Task: estimate the DD-RSH-CAM result for gallium-site cobalt in gallium aluminum phosphide Ga3AlP4 in #215 (ordered phase of the alloy) (remark: less sure for a partly filled d or f shell; this method missed its lab check).
Answer: transition level above valence band (0/-1) 0.23 eV and transition level below conduction band (0/-1) 2.15 eV

Task: estimate the DFT-r2SCAN result for an O atom (bonded to 2 In and 1 Ga; 3.22 Å from the defect) at an O vacancy (charge 0; the missing O was bonded to 1 In, 1 Ga and 1 Zn; nearest metals Ga at 1.6 Å, In at 1.6 Å, Zn at 2.0 Å, In at 3.3 Å and Zn at 3.4 Å) in amorphous In-Ga-Zn oxide (In:Ga:Zn = 2:1:2) (remark: such values missed their lab check; a learned potential made the glass).
Answer: quadrupole coupling C_Q of ¹⁷O 4.77 MHz and field-gradient asymmetry η 0.29

Task: estimate the PBEsol on HSE06 geometries result for Tc on Ti's site in rutile TiO2 in P42/mnm (charge -2, spin 3/2, about Cs symmetry) (remark: this charge is never the stable one).
Answer: net spin on all the O atoms 0.43 electrons, net spin on all the Tc atoms 1.49 electrons and net spin on all the Ti atoms 1.08 electrons

Q: What does RPBE on r2SCAN geometries give for Ta on Al's site in Mo3Al in Pm-3n (rich limits set by the pure elements or spontaneous vacancies, ignoring other compounds) (remark: not checked against measurements)?
A: The solution energy (Mo-rich, Ta from bulk Ta) is 0.37 eV and the solution energy (Al-rich, Ta from bulk Ta) is 1.29 eV.

Q: What does HISS give for magnesium-site chromium in rocksalt magnesium monoxide (total magnetic moment 2 μB for q = +2 and 3 μB for q = +1) (remark: this method missed its lab check)?
A: The transition level above valence band (+2/+1) is 0.76 eV and the transition level below conduction band (+2/+1) is 7.05 eV.

Q: What does r2SCAN+rVV10 give for the reaction C3H8(g) → CH(CH3)2* + H* (dissociative adsorption; CH(CH3)2 goes to the Al atom and H to the N atom) at two bonded surface atoms (bare Al and bare N) on clean AlN(10-10) surface (1.23 nm² surface cell)?
A: The length of the new C-Al bond in the product is 1.99 Å and the length of the new H-N bond in the product is 1.02 Å.

Task: estimate the r2SCAN with HSE06 band edges result for interstitial Pt in alpha-quartz GeO2 in P3121 (remark: a lower state may be missing; an unsure finite-size correction; a charge may not be stable).
Answer: zero phonon line (hole capture at charge +1) 2.87 eV, relaxation energy (hole capture at charge +1) 1.89 eV, mean phonon energy (hole capture at charge +1) 35 meV, lower bound on the Huang Rhys factor (hole capture at charge +1) 53.6, classical barrier to nonradiative capture (hole capture at charge +1) 0.13 eV and emission width at 300 K (hole capture at charge +1) 0.79 eV

Q: What does HSE06//r2SCAN+rVV10 give for Sn/β-Si3N4(0001) (single adatom, clean surface) (remark: the same calculation in r2SCAN+rVV10 missed its lab check on barriers; the surface is metastable, as it has a lower form)?
A: The hopping diffusion barrier in the easiest direction is 0.959 eV.

Q: What does r2SCAN on HSE06 geometries give for the indium-hydrogen pair (In_Hf–H_i) in monoclinic hafnium(IV) oxide (charge -1, spin 1/2, about C1 symmetry, nucleus: In with 7 O at 2.09 to 2.37 Å, part of the defect, 4.22 Å from the atom with the most spin) (remark: this charge is never the stable one)?
A: The quadrupole coupling eQVzz/h of ¹¹⁵In is 126 MHz and the net spin on the atom (in its Voronoi cell) is 0.000 electrons.

Q: What does harmonic transition-state theory on rev-vdW-DF2 give for the reaction Ir(C2H4)2(Cp)* → Ir(C2H4)(Cp)* + C2H4* on Ir(111) precovered with 3.7 NH per nm² (1.61 nm² cell) (remark: this method missed its lab check on clean surfaces' barriers; the layer has a lower arrangement that the search missed; the search may have missed a lower arrangement of the layer; a lower path, on which other bonds change too, may exist; DFT didn't follow the whole path; may be too fast, as any rise to the separated fragments isn't counted)?
A: The log10 of the forward rate constant in s⁻¹ (200 °C) is -7.5, the log10 of the forward rate constant in s⁻¹ (300 °C) is -4.1, the log10 of the forward rate constant in s⁻¹ (400 °C) is -1.8 and the log10 of the reaction probability per collision from the gas (300 °C, if the layer doesn't block it) is -14.0.

Task: estimate the HSE06 on r2SCAN geometries result for an O atom (bonded to 2 In and 2 Ga; 3.62 Å from the defect) at an O vacancy holding one H (charge -1; as H on metal; the missing O was bonded to 3 In and 1 Ga; nearest metals In at 1.6 Å, Ga at 1.7 Å, In at 2.4 Å, In at 2.4 Å and Ga at 3.6 Å) in amorphous oxide of In and Ga in the atomic ratio 1:1 (remark: such values missed their lab check; a learned potential made the glass; metals trap two of the electrons, and in HSE06 such forms are almost never as stable as charge +1).
Answer: quadrupole coupling C_Q of ¹⁷O 3.77 MHz

Q: What does r2SCAN+rVV10 give for a single Zr adatom at a triangular-microfacet step edge (B step) on the (0001) face of Ti (remark: this method missed its lab check on barriers)?
A: The hopping barrier along the step's foot is 0.267 eV, the barrier for descending the step by a hop, from its upper edge is 1.392 eV and the barrier for descending the step by exchange, from its upper edge is 0.538 eV.